Crystal, Space group, Method, Result
LaVOTe2, C2/m, r2SCAN, electric field gradient V_zz at La 13.6 ×10²¹ V/m²; η of the EFG at La 0.52; unsigned quadrupole coupling constant (QCC) of La 67.7 MHz; maximum lanthanum nuclear quadrupole resonance (NQR) frequency 14.1 MHz; electric field gradient V_zz at O 1.94 ×10²¹ V/m²; η of the EFG at O 0.90
CsAgC2, P4_2/mmc, r2SCAN, electric field gradient V_zz at Cs -0.46 ×10²¹ V/m²; η of the EFG at Cs 0.00; unsigned quadrupole coupling constant (QCC) of Cs 0.038 MHz; maximum cesium nuclear quadrupole resonance (NQR) frequency 0.008 MHz; electric field gradient V_zz at Ag -39.7 ×10²¹ V/m²; η of the EFG at Ag 0.06
defect chalcopyrite CdIn2Se4, I-4, r2SCAN+rVV10, electric field gradient V_zz at Cd -0.135 ×10²¹ V/m²; η of the EFG at Cd 0.00; electric field gradient V_zz at Se -15.0 ×10²¹ V/m²; η of the EFG at Se 0.60
La2MgPt3Zn4, P-4m2, r2SCAN, electric field gradient V_zz at La 4.69 ×10²¹ V/m²; η of the EFG at La 0.05; unsigned quadrupole coupling constant (QCC) of La 23.4 MHz; maximum lanthanum nuclear quadrupole resonance (NQR) frequency 5.01 MHz; electric field gradient V_zz at Mg 0.10 ×10²¹ V/m²; η of the EFG at Mg 0.00